First-principles data

interstitial oxygen in amorphous indium zinc oxide (In:Zn = 1:5); DD-PBE0 (remark: a learned potential made the glass; not checked against measurements; it may sooner change its charge at most sites; a lower hop is often missed); standard deviation over sites of the lowest single-hop barrier (charge -2, the spare oxide ion moves on) 0.39 eV; standard deviation over sites of the lowest single-hop barrier (charge 0, the O-O bond passes to another pair of O) 0.22 eV
anatase TiO2 co-doped with 1 In substituting for Ti and 1 interstitial Li per 16 formula units, minimum-energy configuration among those sampled, fully optimized, Pm symmetry, axes as in undistorted anatase, ordered a ≤ b; PBEsol on r²SCAN+rVV10 geometries (remark: this method missed its lab check; functionals give different space groups); high-frequency dielectric constant along a 6.60; high-frequency dielectric constant along b 6.55; clamped-ion dielectric constant in the c direction 6.03
hydroxylated α-cristobalite SiO2(101) (single silanols, 4.9 OH/nm²), band of the Si-O stretch of OH bonded to Ru and Si (one mode per cell) at the reacting site after the step O-H* + Ru(EtCp)(dmpd) → O-Ru(dmpd)* + EtCpH (dmpd = 2,4-dimethylpentadienyl), lateral cell size 1.6 nm²; DFT-PBEsol (remark: the product may have lower forms); average interatomic distance in the bonds that stretch 1.664 Å
Si, (In_Si–Zn_Si) defect complex, total spin moment of 1 μB in the 0 charge state and 0 μB in the -1 charge state; HISS (remark: such values missed their lab check); E_rel (q = 0, from the q = -1 geometry) 0.08 eV; S (q = 0, from the q = -1 geometry) 3.2; effective harmonic phonon energy of the q = 0 potential energy curve in the 0/-1 configuration coordinate diagram 24 meV; E_rel (q = -1, from the q = 0 geometry) 0.13 eV; S (q = -1, from the q = 0 geometry) 4.5; effective harmonic phonon energy of the q = -1 potential energy curve in the 0/-1 configuration coordinate diagram 30 meV